Computed values

formula; symmetry; case; functional; remark; result
wurtzite AlN; -; Cr replacing Al; DD-RSH-CAM; this method missed its lab check on levels; "zero-phonon transition energy for electron capture by the q = +1 defect 3.91 eV; reorganization energy for electron capture by the q = +1 defect 1.07 eV; mean phonon energy of the q → q − 1 electron-capture transition with q = +1 97 meV; lower bound on the electron–phonon coupling strength (Huang–Rhys S) for electron capture at defect charge +1 11.1; classical nonradiative multiphonon (NMP) barrier for electron capture in charge state +1 1.87 eV; vertical emission energy for radiative electron capture by the +1 state 2.83 eV"
bixbyite In2O3; -; B replacing O; r2SCAN with HSE06 band edges; "an unsure finite-size correction; a charge may not be stable"; "zero-phonon line for hole capture in charge state +4 1.64 eV; structural relaxation energy after a defect of charge +4 captures a hole 0.45 eV; mean phonon energy ħω for hole capture at q = +4 43 meV; lower-bound estimate of the Huang–Rhys parameter S for hole trapping in charge state +4 10.5; classical activation energy for non-radiative capture of a hole by the defect with charge +4 0.77 eV; spectral width of the emission at T = 300 K (h⁺ capture, initial q = +4) 0.40 eV"
HfZrO4; P21, #4; Au replacing Zr, chemically ordered alloy; HSE06; -; "zero-phonon line for hole capture in charge state -2 2.96 eV; structural relaxation energy after a defect of charge -2 captures a hole 1.25 eV; mean phonon energy ħω for hole capture at q = -2 62 meV; lower-bound estimate of the Huang–Rhys parameter S for hole trapping in charge state -2 20.3; classical activation energy for non-radiative capture of a hole by the defect with charge -2 0.59 eV; vertical emission energy for radiative hole capture by the -2 state 1.71 eV"
B-Nb2O5; C2/c, #15; C replacing O, 8f site, 2-fold Nb coordination, ⟨d⟩ = 1.94 Å; r2SCAN with HSE06 band edges; -; "zero-phonon line for hole capture in charge state -2 2.84 eV; structural relaxation energy after a defect of charge -2 captures a hole 0.92 eV; mean phonon energy ħω for hole capture at q = -2 62 meV; classical activation energy for non-radiative capture of a hole by the defect with charge -2 0.99 eV; spectral width of the emission at T = 300 K (h⁺ capture, initial q = -2) 0.62 eV"
rutile MgF2; P42/mnm; Sn on Mg's site; HSE06; a charge may not be stable; "zero-phonon transition energy for electron capture by the q = +1 defect 4.97 eV; reorganization energy for electron capture by the q = +1 defect 2.22 eV; mean phonon energy of the q → q − 1 electron-capture transition with q = +1 63 meV; lower bound on the electron–phonon coupling strength (Huang–Rhys S) for electron capture at defect charge +1 35.2; classical nonradiative multiphonon (NMP) barrier for electron capture in charge state +1 0.85 eV; vertical emission energy for radiative electron capture by the +1 state 2.74 eV"
Dy2O3; Ia-3; interstitial Mo; DD-RSH-CAM; "a lower state may be missing; this method missed its lab check on levels"; "zero-phonon line for hole capture in charge state +2 3.91 eV; structural relaxation energy after a defect of charge +2 captures a hole 0.99 eV; mean phonon energy ħω for hole capture at q = +2 59 meV; lower-bound estimate of the Huang–Rhys parameter S for hole trapping in charge state +2 16.7; classical activation energy for non-radiative capture of a hole by the defect with charge +2 2.16 eV; vertical emission energy for radiative hole capture by the +2 state 2.92 eV"
GeAsSe; Pnna, #52; B replacing Se; DD-RSH-CAM; -; "zero-phonon line for hole capture in charge state -1 1.36 eV; structural relaxation energy after a defect of charge -1 captures a hole 0.21 eV; mean phonon energy ħω for hole capture at q = -1 23 meV; lower-bound estimate of the Huang–Rhys parameter S for hole trapping in charge state -1 9.0; classical activation energy for non-radiative capture of a hole by the defect with charge -1 1.60 eV; vertical emission energy for radiative hole capture by the -1 state 1.15 eV"
anatase TiO2; I41/amd, #141; Ge replacing Ti; r2SCAN with HSE06 band edges + a polaron self-interaction correction; a charge may not be stable; "zero-phonon transition energy for electron capture by the q = +1 defect 3.10 eV; reorganization energy for electron capture by the q = +1 defect 1.01 eV; mean phonon energy of the q → q − 1 electron-capture transition with q = +1 60 meV; lower bound on the electron–phonon coupling strength (Huang–Rhys S) for electron capture at defect charge +1 17.0; classical nonradiative multiphonon (NMP) barrier for electron capture in charge state +1 1.07 eV; luminescence band width at 300 K for capture of an electron by the defect with charge +1 0.64 eV"
2H-WSe2; P63/mmc; Er on W's site; HSE06; "the carriers may be the host's own; not checked against measurements"; "zero-phonon transition energy for electron capture by the q = 0 defect 1.10 eV; reorganization energy for electron capture by the q = 0 defect 0.02 eV; vertical emission energy for radiative electron capture by the 0 state 1.07 eV; luminescence band width at 300 K for capture of an electron by the defect with charge 0 0.08 eV"
GaAl7N8; Cm, #8; As replacing Ga, chemically ordered alloy; r2SCAN with HSE06 band edges; -; "zero-phonon line for hole capture in charge state 0 3.09 eV; structural relaxation energy after a defect of charge 0 captures a hole 1.31 eV; mean phonon energy ħω for hole capture at q = 0 58 meV; lower-bound estimate of the Huang–Rhys parameter S for hole trapping in charge state 0 22.5; classical activation energy for non-radiative capture of a hole by the defect with charge 0 0.61 eV; spectral width of the emission at T = 300 K (h⁺ capture, initial q = 0) 0.72 eV"
3C-SiC; F-43m; interstitial Mo; r2SCAN with HSE06 band edges; a lower state may be missing; "zero-phonon transition energy for electron capture by the q = +2 defect 1.20 eV; reorganization energy for electron capture by the q = +2 defect 0.68 eV; mean phonon energy of the q → q − 1 electron-capture transition with q = +2 56 meV; lower bound on the electron–phonon coupling strength (Huang–Rhys S) for electron capture at defect charge +2 12.2; classical nonradiative multiphonon (NMP) barrier for electron capture in charge state +2 0.10 eV; luminescence band width at 300 K for capture of an electron by the defect with charge +2 0.52 eV"
ZnInGaO4; R3m; Au on In's site; HSE06; a charge may not be stable; "zero-phonon transition energy for electron capture by the q = +1 defect 1.55 eV; reorganization energy for electron capture by the q = +1 defect 1.26 eV; mean phonon energy of the q → q − 1 electron-capture transition with q = +1 53 meV; lower bound on the electron–phonon coupling strength (Huang–Rhys S) for electron capture at defect charge +1 23.7; classical nonradiative multiphonon (NMP) barrier for electron capture in charge state +1 0.02 eV"
hexagonal GaN; -; B interstitial; r2SCAN with HSE06 band edges; "a lower state may be missing; a charge may not be stable"; "zero-phonon line for hole capture in charge state 0 2.87 eV; structural relaxation energy after a defect of charge 0 captures a hole 1.18 eV; mean phonon energy ħω for hole capture at q = 0 73 meV; lower-bound estimate of the Huang–Rhys parameter S for hole trapping in charge state 0 16.1; classical activation energy for non-radiative capture of a hole by the defect with charge 0 0.60 eV; spectral width of the emission at T = 300 K (h⁺ capture, initial q = 0) 0.73 eV"
Al7BN8; Cm, #8; Zn interstitial, chemically ordered alloy; DD-RSH-CAM; "a lower state may be missing; the guest may have taken a host atom's site; this method missed its lab check on levels"; "zero-phonon line for hole capture in charge state +1 3.44 eV; structural relaxation energy after a defect of charge +1 captures a hole 1.45 eV; mean phonon energy ħω for hole capture at q = +1 89 meV; lower-bound estimate of the Huang–Rhys parameter S for hole trapping in charge state +1 16.2; classical activation energy for non-radiative capture of a hole by the defect with charge +1 0.69 eV; vertical emission energy for radiative hole capture by the +1 state 1.99 eV"
InAl7N8; Cm, #8; Ag interstitial, chemically ordered alloy; DD-RSH-CAM; "a lower state may be missing; this method missed its lab check on levels"; "zero-phonon transition energy for electron capture by the q = +2 defect 4.43 eV; reorganization energy for electron capture by the q = +2 defect 0.61 eV; mean phonon energy of the q → q − 1 electron-capture transition with q = +2 71 meV; lower bound on the electron–phonon coupling strength (Huang–Rhys S) for electron capture at defect charge +2 8.5; classical nonradiative multiphonon (NMP) barrier for electron capture in charge state +2 6.00 eV; vertical emission energy for radiative electron capture by the +2 state 3.82 eV"
HfO2; Pca21, #29; Mg replacing Hf; r2SCAN with HSE06 band edges; -; "zero-phonon transition energy for electron capture by the q = 0 defect 4.76 eV; reorganization energy for electron capture by the q = 0 defect 3.92 eV; mean phonon energy of the q → q − 1 electron-capture transition with q = 0 68 meV; lower bound on the electron–phonon coupling strength (Huang–Rhys S) for electron capture at defect charge 0 58.0; classical nonradiative multiphonon (NMP) barrier for electron capture in charge state 0 0.04 eV"
MgAl2O4 spinel; -; As interstitial; r2SCAN with HSE06 band edges; "a lower state may be missing; an unsure finite-size correction"; "zero-phonon transition energy for electron capture by the q = +3 defect 3.61 eV; reorganization energy for electron capture by the q = +3 defect 2.50 eV; mean phonon energy of the q → q − 1 electron-capture transition with q = +3 54 meV; classical nonradiative multiphonon (NMP) barrier for electron capture in charge state +3 0.12 eV; luminescence band width at 300 K for capture of an electron by the defect with charge +3 0.98 eV"
CuAu-ordered GaAlAs2; P-4m2, #115; Ta replacing Ga, chemically ordered alloy; HSE06; -; "zero-phonon transition energy for electron capture by the q = +1 defect 1.02 eV; reorganization energy for electron capture by the q = +1 defect 0.13 eV; mean phonon energy of the q → q − 1 electron-capture transition with q = +1 34 meV; lower bound on the electron–phonon coupling strength (Huang–Rhys S) for electron capture at defect charge +1 3.8; classical nonradiative multiphonon (NMP) barrier for electron capture in charge state +1 1.56 eV; vertical emission energy for radiative electron capture by the +1 state 0.89 eV"
zinc-blende GeSi; -; Au replacing Ge; HSE06; -; zero-phonon transition energy for electron capture by the q = 0 defect 0.61 eV
ScAl7N8; Cm, #8; Sn replacing Al, ordered alloy, Wyckoff position 2a, coordinated by 4 N at an average distance of 1.91 Å; r2SCAN with HSE06 band edges; "a charge may not be stable; this method missed its lab check on levels"; "zero-phonon line for hole capture in charge state 0 4.16 eV; structural relaxation energy after a defect of charge 0 captures a hole 1.09 eV; mean phonon energy ħω for hole capture at q = 0 62 meV; lower-bound estimate of the Huang–Rhys parameter S for hole trapping in charge state 0 17.7; classical activation energy for non-radiative capture of a hole by the defect with charge 0 2.16 eV; spectral width of the emission at T = 300 K (h⁺ capture, initial q = 0) 0.67 eV"
MgO; Fm-3m, #225; B replacing O; HSE06; -; "zero-phonon line for hole capture in charge state -1 4.86 eV; structural relaxation energy after a defect of charge -1 captures a hole 1.12 eV; mean phonon energy ħω for hole capture at q = -1 72 meV; lower-bound estimate of the Huang–Rhys parameter S for hole trapping in charge state -1 15.6; classical activation energy for non-radiative capture of a hole by the defect with charge -1 3.13 eV; vertical emission energy for radiative hole capture by the -1 state 3.74 eV"
YAl3N4; Cm, #8; C replacing N, ordered alloy, lattice site 2a, coordination shell Al ×2, Y ×2 at avg. 1.99 Å; r2SCAN with HSE06 band edges; this method missed its lab check on levels; "zero-phonon line for hole capture in charge state -1 2.25 eV; structural relaxation energy after a defect of charge -1 captures a hole 0.56 eV; mean phonon energy ħω for hole capture at q = -1 67 meV; lower-bound estimate of the Huang–Rhys parameter S for hole trapping in charge state -1 8.4; classical activation energy for non-radiative capture of a hole by the defect with charge -1 1.26 eV; spectral width of the emission at T = 300 K (h⁺ capture, initial q = -1) 0.49 eV"
2H-MoS2; -; Rh replacing Mo; r2SCAN+rVV10 with HSE06 band edges; -; "zero-phonon line for hole capture in charge state -1 0.79 eV; structural relaxation energy after a defect of charge -1 captures a hole 0.14 eV; mean phonon energy ħω for hole capture at q = -1 23 meV; lower-bound estimate of the Huang–Rhys parameter S for hole trapping in charge state -1 6.3; classical activation energy for non-radiative capture of a hole by the defect with charge -1 0.73 eV; spectral width of the emission at T = 300 K (h⁺ capture, initial q = -1) 0.21 eV"
GeSi3; P-4m2, #115; Sc replacing Ge, chemically ordered alloy; r2SCAN with HSE06 band edges; "a charge may not be stable; this method missed its lab check on levels"; "zero-phonon transition energy for electron capture by the q = 0 defect 0.57 eV; reorganization energy for electron capture by the q = 0 defect 0.19 eV; mean phonon energy of the q → q − 1 electron-capture transition with q = 0 26 meV; lower bound on the electron–phonon coupling strength (Huang–Rhys S) for electron capture at defect charge 0 7.3; classical nonradiative multiphonon (NMP) barrier for electron capture in charge state 0 0.19 eV; luminescence band width at 300 K for capture of an electron by the defect with charge 0 0.24 eV"